Computed values

When Li2Al2SeSCl4 (space group C2) is calculated with r2SCAN+rVV10, the strongest IR peak position is 453 cm^-1, the IIR of the most intense line is 534 km/mol per formula unit, the total IR intensity per unit volume is 12.91 km/mol per Å³, the relative contribution of the strongest band to the total infrared intensity is 18 % and the maximum zone-center phonon frequency without the nonanalytic correction is 487 cm^-1.
When rhombohedral Cd₂TeSe (space group R3m) is calculated with r2SCAN+rVV10, the strongest IR peak position is 149 cm^-1, the IIR of the most intense line is 280 km/mol per formula unit, the total IR intensity per unit volume is 4.57 km/mol per Å³, the relative contribution of the strongest band to the total infrared intensity is 49 % and the maximum zone-center phonon frequency without the nonanalytic correction is 177 cm^-1.
When orthorhombic KGeCl₃ (space group P2₁2₁2₁) is calculated with r2SCAN+rVV10, the strongest IR peak position is 231 cm^-1, the IIR of the most intense line is 210 km/mol per formula unit, the total IR intensity per unit volume is 5.87 km/mol per Å³, the relative contribution of the strongest band to the total infrared intensity is 26 % and the maximum zone-center phonon frequency without the nonanalytic correction is 328 cm^-1.
We ran DFT (r2SCAN) on trigonal ZnMg₂P₂ (space group P3m1) (remark: with a line 100% as strong at 228 cm⁻¹) and found that its strongest IR peak position is 235 cm^-1.
We ran DFT (r2SCAN) on monoclinic Hg₂Ag₅Cl₉ (space group C2/m) and found that its strongest IR peak position is 141 cm^-1, its IIR of the most intense line is 354 km/mol per formula unit, its total IR intensity per unit volume is 3.62 km/mol per Å³, its relative contribution of the strongest band to the total infrared intensity is 25 % and its maximum zone-center phonon frequency without the nonanalytic correction is 366 cm^-1.
We ran DFT (r2SCAN) on monoclinic Zn₂BaLi₂O₄ (space group C2/m) and found that its strongest IR peak position is 405 cm^-1, its IIR of the most intense line is 823 km/mol per formula unit, its total IR intensity per unit volume is 45.07 km/mol per Å³, its relative contribution of the strongest band to the total infrared intensity is 17 % and its maximum zone-center phonon frequency without the nonanalytic correction is 607 cm^-1.
When BeAs2 (space group C2/c) is calculated with r2SCAN+rVV10, the strongest IR peak position is 542 cm^-1, the IIR of the most intense line is 52 km/mol per formula unit, the total IR intensity per unit volume is 3.41 km/mol per Å³, the relative contribution of the strongest band to the total infrared intensity is 27 % and the maximum zone-center phonon frequency without the nonanalytic correction is 607 cm^-1.
We ran r2SCAN+rVV10 on tetragonal ZnCu₂SiSe₄ (space group I-4) and found that its strongest IR peak position is 388 cm^-1, its IIR of the most intense line is 696 km/mol per formula unit, its total IR intensity per unit volume is 8.94 km/mol per Å³, its relative contribution of the strongest band to the total infrared intensity is 47 % and its maximum zone-center phonon frequency without the nonanalytic correction is 393 cm^-1.